cubic Al (Fm3̄m, #225), (111) cleavage through a layer of substitutional Cr on Al sites, Γ_Cr = 3.63 nm⁻² (1 per 4 primitive 2D cells), cell charge q = 0, cleaved between atomic planes spaced by 2.30 Å / RPBE on rescaled r2SCAN geometries (remark: not checked against measurements) / change in rigid work of separation per Cr atom relative to the pure crystal 0.26 eV / critical stress σ_c for rigid cleavage, estimated at the r²SCAN peak-stress opening 12.1 GPa / relative change in peak traction compared with the pure crystal, estimated at the r2SCAN peak opening 12.3 %